When Cs5NbS4F2 (space group Amm2) is calculated with r2SCAN+rVV10 shifted to the HSE06 gap, the refractive index extrapolated to infinite wavelength is 1.85, the ε∞ is 3.42, the n at 589 nm is 1.93, the double refraction at long wavelengths is 0.015, the birefringence (λ = 589 nm) is 0.016 and the constringence is 14.

When Tl2Ra2Ca3Cu4O12 (space group I4/mmm) is calculated with r2SCAN+U, the volume per atom is 14 Å³ per atom.